Computed values

Formula & Symmetry & Case & Functional & Remark & Result \\
\hline
amorphous Si$_3$N$_4$ with 4.3 NH$_2$ and 4.3 NH per 100 Å² of surface & - & reaction Mo(CO)6 → MoC6O6(NH2)* (in which the surface's Si-N bond parts, with what it took from the surface in brackets) at a full inhibitor layer of CF3COOH (bound by CF3COOH + NH2* → C2O2F3* + NH3; 3.4 per nm²), supercell area 1.16 nm², p$_{gas}$ = 10 Pa & transition-state theory on rev-vdW-DF2//r²SCAN+rVV10 & not checked against measurements; its edge-sharing tetrahedra may be unusually reactive; one patch of a glass that a learned potential made; the slab has a lower form; with estimated vibrations & log10 of the rate constant of the reaction from the adsorbed state in s⁻¹ (250 °C) -9.5 \\
corundum-type gallium oxide & - & $\mathrm{Sn_{Ga}}$ defect, in the q = +1 charge state & DFT-HSE06 & - & on-site force constant of Sn (softest direction) 27.0 eV/Å²; on-site force constant of Sn (intermediate direction) 32.2 eV/Å²; on-site force constant of Sn (stiffest direction) 32.2 eV/Å² \\
amorphous In-Ga oxide (In:Ga = 3:1) & - & O atom (bonded to 2 In and 1 Ga; 2.44 Å from the defect) at an O vacancy holding two H (charge 0; as two H on metals; the missing O was bonded to 1 In and 2 Ga; nearest metals Ga at 1.8 Å, In at 2.2 Å, Ga at 2.5 Å, Ga at 2.9 Å and Ga at 3.5 Å) & DFT-r2SCAN & not checked against measurements; a learned potential made the glass; with the core hole its sign may differ & initial-state O 1s binding-energy shift (relative to its element's mean in the defect-free film) -0.96 eV; initial-state O 1s binding-energy shift (relative to the same atom without the defect) 0.03 eV \\
gaseous PH(NMe2)⁻ & - & singlet, anion of: (dimethylamido)hydridophosphorus & ωB97X-D3(BJ) & - & zero-point energy 2.433 eV \\
pristine Ru(0001) & - & reaction Ru(EtCp)2 → C14H17Ru* + H* (by C-H scission; Ru(EtCp)2 = bis(ethylcyclopentadienyl)ruthenium) at a full inhibitor layer of methanesulfonic acid (bound by MeSO3H → CH3SO3* + ½ H2; 5.7 per nm²), supercell area 1.57 nm², p$_{gas}$ = 10 Pa & transition-state theory on optB88-vdW//r²SCAN+rVV10 & not checked against measurements; an inhibitor lifts off the surface, over an unknown barrier; includes a rearrangement of the surface; the inhibitors move aside, over an unknown barrier; with estimated vibrations & Arrhenius activation energy of the reaction from the adsorbed state (250 °C) 1.70 eV; log10 of the rate constant of the reaction from the adsorbed state in s⁻¹ (250 °C) -3.5; log10 of the reverse rate constant in s⁻¹ (250 °C) 8.2; log10 of the reaction probability per collision (250 °C) -13.4 \\
single Fe adatom on 1L-MoS$_2$ & - & - & transition-state theory on HSE06//r²SCAN+rVV10 with r²SCAN+rVV10's prefactor & the same calculation in r2SCAN+rVV10 missed its lab check on barriers & rate per path of hopping in the easiest direction (25 °C) 9200 s⁻¹; rate per path of hopping in the easiest direction (100 °C) 550000 s⁻¹; rate per path of hopping in the easiest direction (250 °C) 5.9e+07 s⁻¹; rate per path of hopping in the easiest direction (400 °C) 7.9e+08 s⁻¹ \\
CuInP2S6-type monolayer of CuInP2S6 in its polar form & - & the polar form is taken with its dipole pointing up, doped by two symmetric gates, carriers at 300 K, atoms held fixed, steps are vacuum above minus below, each extrapolated to the plane midway between the outermost atoms & PBEsol with spin-orbit coupling & not checked against measurements & electrostatic potential step with 10×10¹³ holes per cm² 468.0 mV; electrostatic potential step with 3×10¹³ holes per cm² 452.3 mV; electrostatic potential step with 1×10¹³ holes per cm² 433.8 mV; electrostatic potential step with no carriers 415.7 mV; electrostatic potential step with 1×10¹³ electrons per cm² 407.3 mV; electrostatic potential step with 3×10¹³ electrons per cm² 391.0 mV \\
fragmentation of surface-bound Mo(OH)Cl$_4$ into surface-bound MoCl$_4$ and OH on the silicon-terminated (10$\bar{1}$1) face of MoSi$_2$ in its hexagonal form & - & - & harmonic transition-state theory on rev-vdW-DF2 & this method missed its lab check on barriers; the surface itself rearranges & log10 of the forward rate constant in s⁻¹ (200 °C) 6.3; log10 of the forward rate constant in s⁻¹ (300 °C) 7.6; log10 of the forward rate constant in s⁻¹ (400 °C) 8.6; log10 of the backward rate constant in s⁻¹ (300 °C, per site at unit coverages) 5.8 \\
monoclinic arsenic triselenide & - & $\mathrm{Zn_{i}}$ defect & G0W0 from r²SCAN + r²SCAN+rVV10 relaxation energies & a lower state may be missing; not converged with the cell's size; not checked against measurements & transition level above valence band (+2/0) 1.31 eV \\
tetragonal (P42/nmc) HfO2 with Mo on 6.25% of the cation sites and compensating vacancies on 3.12% of the cation sites & - & stress-free, one quasi-random Hf29Mo2O64 cell & HSE06 on r²SCAN+rVV10 geometries & not checked against measurements; the tetragonal cell is distorted, and is tetragonal only on average & highest filled level relative to the polar Pca21 phase's (aligned at the anions) -0.16 eV; lowest empty level relative to the polar Pca21 phase's (aligned at the anions) 0.19 eV \\
amorphous TiO$_2$ surface with an OH density of 4.1 nm⁻² & - & inhibitor layer of ethanol (bound by EtOH + OH* → C2H5O* + H2O), 1.46 nm² slab cell, inhibitor loading 0.7 molecules/nm² & r²SCAN+rVV10 & one patch of a glass that a learned potential made; sensitive to the site & highest occupied level of the slab (relative to vacuum) -7.45 eV; lowest unoccupied level of the slab (relative to vacuum) -4.49 eV \\
AlN (wurtzite), Ga content 16.7% and Y content 16.7% of cation sites & - & fully relaxed, single Al$_{32}$Ga$_8$Y$_8$N$_{48}$ SQS & DFT (LDA) & - & static permittivity perpendicular to c (at fixed strain) 9.84; static permittivity along c (at fixed strain) 11.92 \\
In$_2$O$_3$ in the amorphous phase & - & O atom (bonded to 4 In; 3.31 Å from the defect) at an O vacancy holding one H (charge +1; as H on metal; the missing O was bonded to 4 In; nearest metals In at 2.0 Å, In at 2.5 Å, In at 2.6 Å, In at 3.0 Å and In at 3.7 Å) & LAK on r²SCAN geometries & such values missed their lab check; a learned potential made the glass & quadrupole coupling C_Q of ¹⁷O -2.83 MHz \\
copper (Cu) & Fm$\bar{3}$m & In substituting for Cu at an extrinsic stacking fault (ESF) on (111) & PBEsol on r²SCAN geometries & not checked against measurements & segregation energy (on the site nearest the fault plane, negative if bound) -0.061 eV \\
wurtzite zinc oxide & - & $\mathrm{As_{O}}$ defect, neutral charge state with 1 unpaired electron & DFT-PBEsol & sensitive to a small gap between the defect's levels & on-site force constant of As (softest direction) 9.9 eV/Å²; on-site force constant of As (intermediate direction) 11.9 eV/Å²; on-site force constant of As (stiffest direction) 12.8 eV/Å² \\
reaction Rh(CH2CHCHCH2)(Cp)* + O* → Rh(CH2CHCHCH2)* + cyclo[CH(O)CHCHCHCH]* on Rh(111) & - & - & r²SCAN+rVV10//rev-vdW-DF2 & the same calculation in rev-vdW-DF2 missed its lab check; a lower path, on which other bonds change too, may exist; only an estimate, as no saddle converged; the slab's lower magnetic state isn't used & activation barrier from the separately adsorbed reactants 1.61 eV \\
gaseous ZnS & - & name: zinc monosulfide & r²SCAN-D4//ωB97X-D3(BJ) & this method's mean absolute error is over its lab check's limit & adiabatic electron affinity 2.49 eV \\
alpha-alumina & R$\bar{3}$c & $\mathrm{Fe_{i}}$ defect, charge +1, spin 3/2, about Ci symmetry, nucleus: Fe with 6 O at 2.06 to 2.08 Å and 2 Al at 2.19 Å, part of the defect and with the most spin & r²SCAN on HSE06 geometries & - & net spin on the atom (in its Voronoi cell) 2.747 electrons \\
the aqueous equilibrium [NbO(OH)4(H2O)]⁻ + H2O2 ⇌ [NbO(O2)(OH)2(H2O)2]⁻ + H2O & - & ligand, in any protonation state: peroxide & r²SCAN-D4/SMD//B3LYP-D4 with 12 explicit outer waters & not checked against measurements, and ωB97M-V/SMD's mean absolute error on binding constants is 1.8 log units & log10 of the equilibrium constant at 25 °C 8.3 \\
Co & Fm-3m & free-standing 0.2 nm thick (111) film, 1 atomic layer, 300 K, current along [1-21] & r²SCAN on rescaled PBEsol geometries & not checked against measurements & ballistic conductance per width (Fermi level shifted by -0.2 eV) 6.28 G₀/nm; ballistic conductance per width (Fermi level shifted by -0.1 eV) 6.34 G₀/nm; ballistic conductance per width (Fermi level shifted by +0.1 eV) 5.55 G₀/nm; ballistic conductance per width (Fermi level shifted by +0.2 eV) 5.45 G₀/nm \\
hydroxylated (101) surface of α-cristobalite SiO$_2$ with 4.9 single silanol groups nm⁻² & - & etch step (*O)3SiF + HF(g) + H2O(g) → (*O)2SiF2 + *OH + H2O(g) (HF breaking the Si-O back bond, with H2O as the proton's relay), simulation cell with a 1.63 nm² cross-section parallel to the surface & r²SCAN+rVV10 & - & length of the new Si-F bond in the product 1.57 Å; length of the new O-H bond in the product 0.96 Å \\
Zr:HfO$_2$ in the antipolar Pbca phase, 25 cation% Zr & - & fully relaxed, single Hf$_{24}$Zr$_8$O$_{64}$ SQS & HSE06 on r²SCAN+rVV10 geometries & not checked against measurements & highest filled level relative to the polar Pca21 phase's (aligned at the anions) -0.12 eV; lowest empty level relative to the polar Pca21 phase's (aligned at the anions) -0.16 eV \\
gas-phase dissociative electron attachment e⁻ + SiCl2(OMe) → SiCl(OMe)⁻ + Cl & - & - & CCSD(T)//ωB97X-D3(BJ) & not checked against measurements & thermochemical threshold energy at 0 K 2.23 eV \\
180° polarization domain wall with (100) as its wall plane in ferroelectric tetragonal PbTi$_{0.833}$Zr$_{0.167}$O$_3$ & - & single random configuration of 180 sites & r²SCAN+rVV10 & not checked against measurements; the walls aren't all flat & wall energy 178 mJ/m²; mean barrier for the wall to move one step, held flat 78 mJ/m² \\